## In₃GaTeSe₃ (space group Pm), Pm ordering, 28% unlike pairs
r2SCANh results
remark: doubtful
computed band gap: 0.8 eV